Calculated properties

- Hf2Si (I4/mcm, No. 140), Pb replacing Si, substituted fraction x = 1/8: DFT (PBEsol) density of states within about 0.4 eV of the Fermi level 0.473 states/eV per atom
- AlC2Zr5 (P-6m2, No. 187), neutral Al vacancy, simulation box of 32 atoms: vdW-DF2 density of states within about 0.4 eV of the Fermi level 0.672 states/eV per atom
- Bi3OSr5 (Fmmm, No. 69), Sn replacing Bi (9-fold site), substituted fraction x = 1/12: hybrid DFT (HSE06) density of states within about 0.4 eV of the Fermi level 0.121 states/eV per atom
- As3La2Ni4Sb (P-4m2, No. 115), Si replacing Sb, substituted fraction x = 1/4: DFT (r2SCAN) density of states within about 0.4 eV of the Fermi level 0.528 states/eV per atom
- AsSe5Y6 (C2/m, No. 12), Cl replacing Se (site 2 of 3), substituted fraction x = 1/15: DFT (LDA) density of states within about 0.4 eV of the Fermi level 0.479 states/eV per atom
- Bi8Ni3PdPt4 (P-3m1, No. 164): DFT (PBEsol) density of states within about 0.4 eV of the Fermi level 0.538 states/eV per atom, energy of mixing from NiPtBi2 and PdPtBi2 in the P-3m1 structure 7.464 meV/atom
- AlMg2Pd5 (Pbam, No. 55), Cd replacing Mg, substituted fraction x = 1/8: HSEsol density of states within about 0.4 eV of the Fermi level 0.181 states/eV per atom
- S7Y5 (C2/m, No. 12), neutral S vacancy (site 4 of 4), simulation box of 36 atoms: DFT (PBEsol) density of states within about 0.4 eV of the Fermi level 0.252 states/eV per atom
- Mg4ScSe5 (I4/mmm), Cd substituting for Mg (site 2 of 2), 1 in 20: N12-SX density of states within about 0.4 eV of the Fermi level 0.185 states/eV per atom
- CoTi4 (I4/m, No. 87), Fe replacing Co, substituted fraction x = 1/5: MS-PBEl density of states within about 0.4 eV of the Fermi level 1.231 states/eV per atom
- LaPdGa2Al4 (P4/mmm), Au substituting for Pd, 1 in 4: DFT (r2SCAN) density of states within about 0.4 eV of the Fermi level 0.206 states/eV per atom
- SrAg2GaSn (Imm2): DFT (r2SCAN) density of states within about 0.4 eV of the Fermi level 0.398 states/eV per atom